Formula & Symmetry & Method & Remark & Energy relative to the Pm-3m structure [meV/atom] \\
\hline
PbZrO₃ & Amm2 & DFT (LDA) & doubtful: it includes the strain energy of another functional's geometry & -49.79 \\
CaSnO3 & P4mm & PBE+D3(BJ) & doubtful: it includes the strain energy of another functional's geometry & -17.26 \\